Simulation summary

We ran MACE-MPA-0 (machine-learned potential) on a neutral silver-site vacancy (VAg) in Mg3Pd2Ag3 (P-62m) (24-atom cell, from the pure elements) and found that its defect formation enthalpy ΔH_f is 0.83 eV.